Computed values

We ran r2SCAN meta-GGA on a neutral Ta vacancy in Ti5Ta2Pd (Fmm2) (32-atom cell, from the pure elements) and found that its formation energy is 1.52 eV.

We ran DFT-LDA on a (100)-oriented surface of BLaS3 (P2_1/m) (5.0 Å thick layer) and found that its electron affinity is 4.12 eV.

We ran HSE06 hybrid DFT on a (11-20)-oriented surface of GdSe2Tl (R-3m) (4.1 Å thick layer) and found that its magnetic moment is 1.75 μB/atom.

We ran HSE06 hybrid DFT on Hg substituting for In (site 1 of 2) in In2Al5As7 (R3m) (1 in 6) (remark: doubtful: it includes the strain energy of another functional's geometry) and found that its substitution energy is 1.49 eV.

When a substitutional Pb impurity at the W site in D019 Co3W (1 in every 6 substituted) is calculated with r2SCAN+rVV10, the density of states within about 0.4 eV of the Fermi level is 0.726 states/eV per atom, the spin polarisation near the Fermi level is -24.00 %, the net spin moment of the cell is 9.437 μB and the largest spin moment on one atom is 0.764 μB.

When a (010)-oriented surface of GaInS2 (C2/c) (11.9 Å thick layer) is calculated with HSE06 hybrid DFT (remark: doubtful: it includes the strain energy of another functional's geometry), the surface energy is 0.22 J/m2.

When a substitutional Si impurity at the Ga site (site 2 of 2) in Al2B3Ga3P8 (P222) (1 in every 6 substituted) is calculated with MACE-MPA-0+D3(BJ) (machine-learned potential), the substitution energy is 0.01 eV.

We ran HSE06 hybrid DFT on a (100)-oriented surface of Cu8Ge (I4/mmm) (11.4 Å thick layer) and found that its work function is 4.25 eV.

We ran r2SCAN meta-GGA on a neutral C-site vacancy in CFeInNi2 (P4/mmm) (30-atom host supercell) (remark: not the ground state) and found that its density of states within about 0.4 eV of the Fermi level is 0.595 states/eV per atom, its spin polarisation near the Fermi level is -17.15 %, its net spin moment of the cell is 12.19 μB and its largest spin moment on one atom is 2.494 μB.

We ran DFT (PBEsol) on NbV2W3Mo6 (Cmmm) and found that its bulk modulus is 267 GPa.

When a neutral Ga vacancy (site 2 of 3) in Zr4PtGa3 (Pmm2) (32-atom cell) is calculated with r2SCAN meta-GGA, the density of states within about 0.4 eV of the Fermi level is 0.705 states/eV per atom.

We ran r2SCAN+D3(BJ)-ATM on a neutral O-site vacancy (site 5 of 9) in La2LuO9Y3 (P3m1) (45-atom simulation cell, with respect to the elemental phases) (remark: doubtful: it includes the strain energy of another functional's geometry) and found that its formation energy is 7.04 eV.

When a (10-10)-oriented slab of Cu2In3Mg3Rh (~13 Å thick, indexed on the ordered crystal's axes, outermost In replaced by Hg) is calculated with vdW-DF3-opt2, the work function is 4.34 eV.

We ran r2SCAN meta-GGA on a neutral Si-site vacancy (site 4 of 9) in Si3Sn (P3m1) (36-atom host supercell) and found that its mean outward shift of the defect site's first shell of neighbours is 0.001 Å and its largest shift of a host atom is 0.237 Å.

When a (11-20)-oriented surface of Br2Li4NNa (R-3m) (3.8 Å thick layer) is calculated with r2SCAN meta-GGA, the ionization potential is 3.22 eV.

We ran r2SCAN meta-GGA on a substitutional Cu impurity at the Ni site in MnNiZn6 (P4/mmm) (1 in every 4 substituted) and found that its density of states within about 0.4 eV of the Fermi level is 0.316 states/eV per atom, its spin polarisation near the Fermi level is -8.77 % and its largest spin moment on one atom is 3.614 μB.

When a substitutional Ni impurity at the Fe site (12-fold site) in ε-Al8Fe5 (1 in every 10 substituted) is calculated with SOGGA11 (remark: doubtful: it includes the strain energy of another functional's geometry), the substitution energy is -0.09 eV.

We ran DFT (PBEsol) on a neutral O-site vacancy in AsMnOZn (P4mm) (32-atom host supercell) and found that its net spin moment of the cell is 0.001 μB and its largest spin moment on one atom is 3.503 μB.

We ran PET-OMat-S (machine-learned potential) on Pt2Rh3Ru5 (P3m1) and found that its formation energy is 0.01 eV/atom.

When a (001)-oriented surface of InLiO6Si2 clinopyroxene (10.1 Å thick layer) is calculated with vdW-DF-C09, the ionization potential is 6.02 eV.

We ran vdW-DF-C09 on a nanosheet of Ca2I6Mn and found that its ionization potential is 6.11 eV.

When a (10-10)-oriented surface of AuCa3Ge2In3 (P-62m) (6.3 Å thick layer) is calculated with HSE06 hybrid DFT (remark: doubtful: it includes the strain energy of another functional's geometry), the surface energy is 0.93 J/m2.

We ran HSE06 hybrid DFT on a (010)-oriented surface of Bi2Rh (P2_1/c) (6.8 Å thick layer) and found that its electron affinity is 3.96 eV.

We ran DFT (PBEsol) on Sr5SnSe6 (C2/m) and found that its volume is 29.4 Å³/atom.